Computed values

compound & symmetry & system & theory & remark & result \\
\hline
triclinic Er$_{2}$LiO$_{16}$Tl$_{2}$W$_{4}$ & #1 & - & r²SCAN+U & - & crystallographic density D$_{x}$ 8.93 g/cm^3; signed distance to the hull of all other phases (positive above) 63 meV/atom \\
monoclinic BaSb$_{2}$Se$_{4}$ & #14 & - & r2SCAN meta-GGA & - & crystallographic density D$_{x}$ 5.40 g/cm^3; signed distance to the hull of all other phases (positive above) -16 meV/atom; E$_{coh}$ per atom 3.40 eV per atom \\
hexagonal Bi$_{3}$Ca$_{10}$Pb$_{3}$ & #189 & - & r²SCAN+rVV10 & - & crystallographic density D$_{x}$ 5.25 g/cm^3; signed distance to the hull of all other phases (positive above) 12 meV/atom; E$_{coh}$ per atom 3.31 eV per atom; DOS at E$_{F}$ 0.32 per eV per atom \\
Lu3Fe7Co2 & R-3m & - & r2SCAN meta-GGA & - & energy cost of the most favourable interchange of two atoms of different species -0.29 eV \\
trigonal Ge$_{2}$K$_{2}$O$_{7}$Pb$_{2}$ & #147 & - & HSE06 hybrid DFT & - & calculated minimum vertical gap between the valence and conduction bands 4.44 eV; calculated band gap with SOC 4.14 eV; crystallographic density D$_{x}$ 5.31 g/cm^3; signed distance to the hull of all other phases (positive above) -49 meV/atom \\
cubic HgTi$_{6}$Tl & #200 & - & r2SCAN meta-GGA & - & shear modulus 75 GPa; Young modulus 185 GPa \\
orthorhombic HoNiSi & #62 & neutral $\mathrm{V_{Ni}}$ defect, Ni-rich limit & r2SCAN meta-GGA & - & energy of formation 1.77 eV \\
tetragonal S$_{4}$SiZn$_{2}$(101) & #121 & - & r2SCAN meta-GGA & - & electron affinity (semilocal DFT) 3.25 eV; VBM depth below vacuum (semi-local functional) 6.69 eV \\
ZrCoSi & Pnma & double counting: fixed, kelvin: 600 & r²SCAN+DMFT at 600 K with a fixed double counting & - & percentage of magnetic-ion-derived states at the poorer edge of the DMFT gap E$_{g}$, reported as 0 if E$_{g}$ is zero or set by a wide band 0.00 % \\
monoclinic As$_{2}$Ba & #7 & - & a search for surface states (r²SCAN) & may differ on a face or cut of like energy & calculated extent of unoccupied surface states into the band gap 0.00 eV; calculated in-gap extent of occupied surface states above the bulk VBM 0.05 eV; calculated total extent of surface states into the band gap 0.05 eV \\
orthorhombic La$_{2}$STe$_{2}$ & #62 & - & r²SCAN+rVV10 & - & net spin moment 0.00 μB per atom \\
C14 Co$_{3}$Mo$_{2}$Si(21$\bar{3}$0) & - & NSP calculation & DFT (PBEsol) & - & work function 4.59 eV \\